Formula & System & Method & Remark & Initial-state oxygen 1s core-electron binding energy minus its mean value in the film without defects [eV] & Change in the atom's initial-state O 1s binding energy on introducing the defect [eV] \\
\hline
amorphous InGaZnO_x (In/Ga/Zn molar ratio 2/1/2) & O atom (bonded to 3 In and 1 Ga; 3.25 Å from the defect) at an O vacancy holding two H (charge +2; as one H on metal and a hydroxyl; the missing O was bonded to 1 In, 1 Ga and 2 Zn; nearest metals Zn at 1.8 Å, Zn at 2.0 Å, Ga at 2.2 Å, In at 2.9 Å and Zn at 3.3 Å) & DFT-r2SCAN & not checked against measurements; a learned potential made the glass; without the cell's charged background, about 0.2 eV higher per unit of positive charge; with the core hole its sign may differ & 0.15 & 0.29 \\
InGaZnO$_{4}$ in a low-density amorphous state at 5.24 g/cm³ & O atom (bonded to 2 In and 1 Zn; to 3 In and 1 Zn without the defect; 2.98 Å from the defect) at interstitial H (charge -1; as a hydroxyl; nearest metals Zn at 2.5 Å, Ga at 2.5 Å, In at 2.6 Å, In at 2.7 Å and Zn at 3.0 Å) & DFT-r2SCAN & not checked against measurements; a learned potential made the glass; metals trap two of the electrons, and in HSE06 such forms are almost never as stable as charge +1; includes a lasting rearrangement of the glass; without the cell's charged background, about 0.2 eV higher per unit of positive charge; with the core hole its sign may differ & -0.35 & -0.22 \\